First-principles data

PET-MAD-S 1.6 (machine-learned potential) run on ordered ZnTe0.75S0.25 (P-43m, #215) finished: energy of mixing from ZnTe and ZnS in the F-43m structure = 43.35 meV/atom